{"compound": "monoclinic ZrO2", "space_group": "P2_1/c", "system": "Mg atom occupying a Zr lattice site, net spin moment: 1 μB for charge +1, 0 μB for charge 0", "method": "HISS", "remark": "the same atoms are lower as another defect; such values missed their lab check", "lattice relaxation energy in charge state +1, starting from the relaxed structure of charge state 0 [eV]": 1.37, "Huang–Rhys factor S for relaxation in charge state +1 from the geometry of charge state 0": 30, "effective phonon energy at charge +1, +1/0 configuration coordinate [meV]": 41, "lattice relaxation energy in charge state 0, starting from the relaxed structure of charge state +1 [eV]": 1.68, "Huang–Rhys factor S for relaxation in charge state 0 from the geometry of charge state +1": 33, "effective phonon energy at charge 0, +1/0 configuration coordinate [meV]": 47}
{"compound": "Rh(acac)* → Rh(CH3C(O)CHC(CH2)O)* + H* at the Rh(100) surface", "system": "acac: acetylacetonate", "method": "harmonic transition-state theory on r²SCAN+rVV10//rev-vdW-DF2", "remark": "the same calculation in rev-vdW-DF2 missed its lab check on barriers", "base-10 logarithm of the forward reaction rate constant in s⁻¹ at 200 °C": 11.1, "base-10 logarithm of the forward reaction rate constant in s⁻¹ at 300 °C": 11.5, "base-10 logarithm of the forward reaction rate constant in s⁻¹ at 400 °C": 11.7, "log10 k_b (s⁻¹ per site, unit coverages) at 300 °C": 6.6}